DFT results

Q: What does Boltzmann equation in r2SCAN+U, with Mg's mass set to 139 give for MgNi4O8 [R-3m, rhombohedral] (temperature: 300, mass of: Mg, mass: 139.0) (remark: without scattering by spins)?
A: The κph along b (300 K, Peierls–Boltzmann equation, r²SCAN+U, mass substitution on one element) is 24.86 W/mK and the lattice thermal conductivity along the c axis at room temperature (BTE, r2SCAN+U, one element's mass altered) is 8.09 W/mK.